Simulation summary

r²SCAN predicts that TiZr3C3 (R3m) (on the lattice of TiNb3C3) has an average nearest-neighbor distance ⟨d_NN⟩ of 2.160 Å and an average distance from the Zr site to its first coordination shell of 2.254 Å. r²SCAN gives IrNi6Au (P4/mmm) (at the lattice parameters of IrNi6Cu) an average nearest-neighbor distance ⟨d_NN⟩ of 2.481 Å and a mean Au-site bond distance (CN = 12) of 2.534 Å. r²SCAN gives anti-rutile dititanium nitride (+1.5% [110]/[001] shear strain) an average nearest-neighbor distance ⟨d_NN⟩ of 2.066 Å, a distance from nitrogen to the closest atom in its first coordination shell of 2.060 Å and a longest center-to-vertex distance in the N coordination polyhedron of 2.084 Å. r²SCAN predicts that ZnS (P63mc) (+2.4% uniaxial strain along [11-20], other dimensions held) has an average nearest-neighbor distance ⟨d_NN⟩ of 2.346 Å, a distance from sulfur to the closest atom in its first coordination shell of 2.345 Å and a longest center-to-vertex distance in the S coordination polyhedron of 2.359 Å. GGA-PBEsol predicts that MnWC2 (P6_3/mmc) (at the lattice parameters of MnWN2) has an average nearest-neighbor distance ⟨d_NN⟩ of 2.078 Å and a mean C-site bond distance (CN = 6) of 2.107 Å. r²SCAN gives ScNi3Si2 (P6/mmm) (on the lattice of YNi3Si2) an average nearest-neighbor distance ⟨d_NN⟩ of 2.436 Å and a mean Sc-site bond distance (CN = 18) of 3.086 Å. r²SCAN+D3(BJ) predicts that 1T-NbS2 (P-3m1) (+2% uniaxial strain along [11-20], other dimensions held) has an average nearest-neighbor distance ⟨d_NN⟩ of 2.472 Å, a distance from sulfur to the closest atom in its first coordination shell of 2.472 Å and a longest center-to-vertex distance in the S coordination polyhedron of 2.481 Å. r²SCAN predicts that Au2CuSb (P4/mmm) (on the lattice of Au2CuBi) has an average nearest-neighbor distance ⟨d_NN⟩ of 2.829 Å and a mean Sb-site bond distance (CN = 14) of 3.267 Å. r²SCAN predicts that ordered In0.25Ga0.75N (R3m) (+4.5% [0001]/[1-100] shear strain) has an average nearest-neighbor distance ⟨d_NN⟩ of 1.962 Å, a distance from indium to the closest atom in its first coordination shell of 2.080 Å and a longest center-to-vertex distance in the In coordination polyhedron of 2.176 Å. GGA-PBEsol gives MnCu5Al (P4/mmm) (at the lattice parameters of MnAu5Al) an average nearest-neighbor distance ⟨d_NN⟩ of 2.680 Å and an average distance from the Cu site to its first coordination shell of 2.833 Å. r²SCAN predicts that Mg3CdZn3O7 (R3m) (+2.4% equibiaxial strain in (0001), other strain components zero) has an average nearest-neighbor distance ⟨d_NN⟩ of 2.002 Å, a distance from oxygen to the closest atom in its first coordination shell of 1.969 Å and a longest center-to-vertex distance in the O coordination polyhedron of 2.243 Å. HSE predicts that Cs2AgBiCl6 double perovskite (Fm-3m) (-2.25% biaxial strain in the (001) plane, other dimensions held) has an average nearest-neighbor distance ⟨d_NN⟩ of 2.883 Å, a distance from silver to the closest atom in its first coordination shell of 2.648 Å and a longest center-to-vertex distance in the Ag coordination polyhedron of 2.755 Å. r²SCAN gives La2Ni2Au (Cmmm) (-2.4% equibiaxial strain in (001), other strain components zero) an average nearest-neighbor distance ⟨d_NN⟩ of 2.656 Å, a distance from gold to the closest atom in its first coordination shell of 2.682 Å and a longest center-to-vertex distance in the Au coordination polyhedron of 2.682 Å. r²SCAN predicts that WPdNi2Ge2 (P4mm) (+3.38% [110]/[001] shear strain) has an average nearest-neighbor distance ⟨d_NN⟩ of 2.415 Å, a distance from nickel to the closest atom in its first coordination shell of 2.362 Å and a longest center-to-vertex distance in the Ni coordination polyhedron of 2.888 Å. r²SCAN predicts that dimanganese nitride (Pnnm) (+2% equibiaxial strain in (001), other strain components zero) has an average nearest-neighbor distance ⟨d_NN⟩ of 1.966 Å, a distance from nitrogen to the closest atom in its first coordination shell of 1.966 Å and a longest center-to-vertex distance in the N coordination polyhedron of 2.024 Å. r²SCAN gives MgHf5 (P-62m) (at the lattice parameters of MgAg5) an average nearest-neighbor distance ⟨d_NN⟩ of 2.874 Å and a mean Hf-site bond distance (CN = 12) of 2.911 Å.